[HISS] AuCuIn, (001) film, about 14 Å thick (on the ordered crystal's own axes): computed band gap = 0.00 eV
[HSEsol] monoclinic Cd3O2S (Cc), (010) slab, 5.7 Å film: computed band gap = 2.45 eV